At the r2SCAN level, the (101̄2) facet of hexagonal LaScCu₄ (space group No. 191) (remark: on (10−12), C next to Sc, H to Cu and Sc) shows a DFT-r2SCAN reaction barrier for CH₄ dissociation starting from the free molecule and clean surface of 0.851 eV, a DFT-r2SCAN reaction barrier for CH₄ dissociation from the adsorbed molecular precursor of 1.02 eV and a CH₄ dissociation TS energy (r2SCAN) of 0.85 eV.

According to r2SCAN+U, Na2MgCrF7 (space group Imma) has a bulk modulus B of 66 GPa.

According to r2SCAN+rVV10, tetragonal LaPd₂GeSb (space group No. 129) has a shear modulus G of 38 GPa and a Young's modulus E of 104 GPa.

At the r2SCAN level, the (010) facet of monoclinic zirconium titanate (space group No. 13) shows an E_vac − E_VBM of 8.3 eV.

At the r2SCANh level, tetragonal Bi₇Ga₁₆AsS₃₂ (space group No. 79) shows a computed bandgap of 3.3 eV.

According to r2SCAN, the (101̄0) facet of hexagonal InMo₃Te₃ (space group No. 176) has a work function of 4.0 eV.

At the r2SCAN+rVV10 level, Ca4Sb2S (space group I-42d) (remark: no self-trapped carrier was found) shows an EST (hole) of 0.00 eV.

At the r2SCAN level, the (210) surface of NiPdTe (space group Pnma) (no spin) shows a work function of 4.6 eV.

According to r2SCAN+rVV10, orthorhombic K₂MnF₈ (space group No. 62) (remark: the magnetic order is undecided) has a maximum local magnetic moment of 1.34 μB, a net magnetization of 0.08 T and an energy by which FM order is favored over the best competing order of 0.0 meV per magnetic atom.

At the r2SCAN level, monoclinic NaCrO(AsO₄) (space group No. 15) shows a magnetization M of 0.2 μB per atom.

According to HSE06, Be15Ge16SbP32 (space group P-4) has an enthalpy of formation of -0.3 eV atom⁻¹.

According to evGW0 from r2SCAN, triclinic K₂(NO₂)(NO₃) (space group No. 1) has an evGW0 direct band gap of 7.76 eV.